First-principles data

HSE06 hybrid DFT predicts that Rh on Si's site in 4H-SiC [P63mc] (4H polytype, charge 0, spin 1/2, on the hexagonal site of Si, about Cs symmetry, nucleus: Rh with 4 C at 1.98 to 2.06 Å, part of the defect and with the most spin) (remark: transition-metal guests' couplings missed their lab check; the orbital term is left out, and may be large) has a principal ¹⁰³Rh hyperfine value (smallest in size) of -25.1 MHz, a principal ¹⁰³Rh hyperfine value (middle in size) of 40.8 MHz, a principal ¹⁰³Rh hyperfine value (largest in size) of 49.2 MHz and a core-polarization part of the isotropic ¹⁰³Rh hyperfine coupling of 7.43 MHz.
HSE06 hybrid DFT predicts that the Rh(i) defect in GaN (charge +2, spin 1/2, about Cs symmetry, nucleus: Rh with 6 N at 2.15 to 2.41 Å and 6 Ga at 2.29 to 2.72 Å, part of the defect and with the most spin) (remark: transition-metal guests' couplings missed their lab check; the orbital term is left out, and may be large) has a principal ¹⁰³Rh hyperfine value (smallest in size) of -4.87 MHz, a principal ¹⁰³Rh hyperfine value (middle in size) of 58.5 MHz, a principal ¹⁰³Rh hyperfine value (largest in size) of 61.0 MHz and a core-polarization part of the isotropic ¹⁰³Rh hyperfine coupling of 13.9 MHz.